| formula | space group | method | remark | ΔH_mix relative to Sr2CoNiO5 (P4/mmm) and Ba2CoNiO5 (P4/mmm) [meV/atom] |
|---|---|---|---|---|
| orthorhombic BaSrCoNiO5 | Pmmm, no. 47 | TPSS | doubtful: it includes the strain energy of another functional's geometry | 5.724 |